DFT results

B1 lead selenide, at 8 gigapascals by DFT-PBE => speed of sound (longitudinal, polycrystalline) 3.732 km s⁻¹, transverse acoustic velocity v_T in polycrystalline form 1.945 km s⁻¹, elastic-constant Debye temperature T_D 217.9 K [expt.: PbSe (Fm-3m) at ambient pressure: longitudinal speed of sound = 3200 m/s (300 K, ultrasonic pulse-echo), transverse speed of sound = 1750 m/s (300 K, ultrasonic pulse-echo), Debye temperature = 138 K (200 K, calorimetric)]
α-tantalum hemicarbide (P3̄m1) by DFT-PBE => density of states N(E) averaged over approximately E_F ± 0.4 eV 0.284 states/eV per atom
TiNbH₄ (P4/mmm) by PET-OMAD-S (machine-learned potential) => volume 7.3 Å³ per atom
Cu3Al (Pm-3n) by DFT-PBEsol => volume 12.1 Å³ per atom
TaTiSi (P3m1) by DFT-PBEsol => ρ 8.778 g/cm³, ⟨d_NN⟩ 2.685 angstrom, cell length a 2.949 angstrom, lattice parameter c 6.453 angstrom, mean bond length between the Ti site and its 6 nearest neighbours 2.768 angstrom
TiAgCuAl (P4mm) by DFT-r2SCAN => phonon-limited basal-plane resistivity at 300 K 15.48 μΩ cm, phonon-limited electrical resistivity ρ_c at 300 K 21.12 μΩ cm, 300 K electron mean free path 7.072 nm
Mg2SSe (P-4m2) by PBE+D3 => volume 24.2 Å³ per atom
Nb2TiC3 (P-3m1) by vdW-DF2 => density of states N(E) averaged over approximately E_F ± 0.2 eV 0.377 states/eV per atom